Calculated properties

When the reaction 9/4 RhSi(s) + SiH3Cl(g) → 3/4 Rh3Si4(s) + 1/4 SiCl4(g) + 3/2 H2(g) is calculated with r2SCAN+rVV10//rev-vdW-DF2 (remark: not checked against measurements), the ΔE_rxn (electronic) is -0.24 eV, the ΔG_rxn (200 °C, each gas at 1 bar) is -0.56 eV, the ΔG_rxn (300 °C, each gas at 1 bar) is -0.62 eV and the ΔG_rxn (400 °C, each gas at 1 bar) is -0.68 eV.

When 4-layer WSe₂ with AbA CaC BcB CbC stacking (atomic planes listed from the bottom, A/B/C for anions and a/b/c for cations) is calculated with HSE06-D3(BJ) on r2SCAN+rVV10 geometries (remark: not checked against measurements), the Δφ (electrostatic potential in vacuum, above minus below) is 91.7 mV and the out-of-plane polarization P_2D (positive upward) is 0.812 pC/m.

When substitutional Sc on the Ga site (Sc_Ga) in CuAu-I Ga₀.₅Al₀.₅As (ordered phase of the alloy) is calculated with DD-RSH-CAM, the single stable charge state of the dopant is 0.00 e.

When Cu (Fm-3m) (in shear on (110) along [001], other stresses relaxed) is calculated with DFT (r2SCAN) (remark: past the first instability in r2SCAN), the shortest interatomic distance d(Cu–Cu) at the highest stress for pairs that were neighbours before straining is 2.38 Å and the longest Cu–Cu bond length at peak stress (bonds as defined in the unstrained crystal) is 2.86 Å.

We ran PBE0-D3(BJ) on gaseous Ti(NMe2)3(acac) (acac: acetylacetonato) and found that its electric dipole moment is 2.55 D, its energy of the highest occupied molecular orbital is -5.65 eV, its theoretical energy difference between the LUMO and the HOMO is 4.31 eV, its E_ZPE is 940.4 kJ mol⁻¹, its standard molar entropy at 298 K is 677 J/(mol K) and its harmonic wavenumber of the most intense infrared absorption is 1662 cm^-1.

We ran harmonic transition-state theory on RPBE//rev-vdW-DF2 on decomposition of adsorbed RuH(PF₂)₂(PF₃)₂ to adsorbed RuH(PF₂)(PF₃)₂ and adsorbed PF₂ on the Ru(0001) surface (remark: the saddle has no imaginary mode on a rigid slab; the path may not begin at the reactant's pose) and found that its 300 °C reverse rate constant per site at unit coverages, log10(k/s⁻¹) is 7.6.

We ran scalar-relativistic CCSD(T) on a free pair of neutral ruthenium and rhenium atoms (most stable electronic state found, E = 0 for the dissociated atoms) (remark: not checked against measurements) and found that its E_int at R = 0.35 Å is 10948.7 eV and its E_int at R = 0.4 Å is 7495.1 eV.

We ran optB86b-vdW on r2SCAN geometries on a Ni interstitial defect (Niᵢ) in Nb₂N (P3̄1m) (remark: not checked against measurements) and found that its solution energy of Ni relative to bulk Ni is 2.96 eV.

When a free-standing (111) slab of polar orthorhombic (Pca21) Hf₀.₅Zr₀.₅O₂ with 5 cation layers (polarized along c, alternating planes of hafnium and zirconium, ion pairs added at 1 per 45 Å², F⁻ on the positive face and H⁺ on the negative face) is calculated with r2SCAN+rVV10 (remark: not checked against measurements), the effective coordination number (ECN) in cation layer 1, counting from the positively polarised face is 5.9, the effective coordination number (ECN) in cation layer 2, counting from the positively polarised face is 6.7, the effective coordination number (ECN) in cation layer 3, counting from the positively polarised face is 6.8, the effective coordination number (ECN) in cation layer 4, counting from the positively polarised face is 6.8 and the effective coordination number (ECN) in cation layer 5, counting from the positively polarised face is 5.9.

We ran transition-state theory on HSE06-D3(BJ)//r2SCAN+rVV10 on the reaction [CH3O3S]* + Mo(CO)6 → [CH3O3S]Mo(CO)5* + CO at a full inhibitor layer of methanesulfonic acid (bound by MeSO3H + OH* → CH3SO3* + H2O; 3.6 per nm²) on amorphous Al₂O₃ surface with an OH density of 7.2 nm⁻² (A = 1.11 nm², P = 10 Pa) (remark: not checked against measurements; one patch of a glass that a learned potential made; the slab has a lower form; with estimated vibrations) and found that its Arrhenius activation energy of the surface reaction starting from the adsorbed state at 250 °C is 1.42 eV, its log10 of the first-order rate constant for reaction of the adsorbed species, in s⁻¹, at 250 °C is -0.2, its log10 kr (reverse reaction, kr in s⁻¹) at 250 °C is 7.9, its Ea for desorption of the gaseous product (Arrhenius, 250 °C) is 0.20 eV, its base-10 logarithm of the product desorption rate constant in s⁻¹ at 250 °C is 12.5 and its lg of the reactive collision probability at the surface at 250 °C is -12.4.

When a Ga atom (bonded to 4 O; 3.52 Å from the defect) at an O vacancy holding one H (charge +1; as H on metal; the missing O was bonded to 3 Ga; nearest metals Ga at 1.7 Å, Ga at 1.9 Å, Ga at 2.5 Å, Ga at 3.1 Å and Ga at 3.5 Å) in am-Ga₂O₃ is calculated with DFT (r2SCAN) (remark: such values missed their lab check; a learned potential made the glass), the ⁷¹Ga quadrupolar coupling constant C_Q is 34.8 MHz and the EFG asymmetry parameter η is 0.28.

When an O atom (bonded to 2 In and 1 Ga at 1.84 to 2.12 Å) in amorphous In-Ga-Zn oxide (In:Ga:Zn = 3:2:1) (defect-free, quenched sample 1) is calculated with r2SCAN with semicore states (remark: such values missed their lab check; a learned potential made the glass), the ¹⁷O QCC (C_Q) is 5.27 MHz.

We ran hybrid DFT (HSE06) on the O–vacancy complex (O_C–V_C) in 4H-SiC (energetically preferred configuration in each charge state) (remark: not checked against measurements) and found that its formation energy relative to the unstrained crystal at -1.5% hydrostatic volume strain, charge +1, Fermi energy at the valence band edge is -58 meV, its formation energy relative to the unstrained crystal at +1.5% hydrostatic volume strain, charge +1, Fermi energy at the valence band edge is 47 meV, its E_form(ε_biax = -2%) − E_form(ε_biax = 0), (001) plane, q = +1, EF = EV is -608 meV, its E_form(ε_biax = +2%) − E_form(ε_biax = 0), (001) plane, q = +1, EF = EV is 616 meV, its formation energy at -1% strain under [100] uniaxial stress relative to the unstrained crystal, charge state +1, energetically most favourable orientation, Fermi level at the valence band maximum is -130 meV and its formation energy at +1% strain under [100] uniaxial stress relative to the unstrained crystal, charge state +1, energetically most favourable orientation, Fermi level at the valence band maximum is 26 meV.

We ran rev-vdW-DF2 on loss of one H from BHOC(CF₃)(CHC(CF₃)(O))* to form BOC(CF₃)(CHC(CF₃)(O))* and H* on rhodium (111) (remark: not checked against measurements) and found that its ΔE of reaction with adsorbates at infinite separation is -0.09 eV.

We ran DFT-PBEsol on the [11̄0] step on the (110) surface of AlRu (Pm3̄m) (unreconstructed monolayer-high step on vicinal (4 4 1̄) with 11.9 Å wide terraces, edge termination favored by PBEsol at the midpoint of the chemical potential range, 7-fold Al as its least coordinated atom, 0.5 extra Al atoms per step repeat over bulk plus terraces, average for 10-fold coordinated Ru with a 3.09 Å bond cutoff) and found that its displacement u⊥ from the bulk lattice site (normal to the vicinal plane, positive outwards) is -0.04 Å, its average relative bond-length change Δd/d_bulk is -0.6 % and its occupied d-band center relative to the Fermi level is -1.85 eV.

We ran RPBE//rev-vdW-DF2 on CH3CCH2 adsorbed on Si-terminated C49-TiSi2(021) (axes a < c < b) (remark: the same calculation in rev-vdW-DF2 missed its lab check) and found that its formation energy relative to CH₄(g) and H₂(g) is 3.30 eV.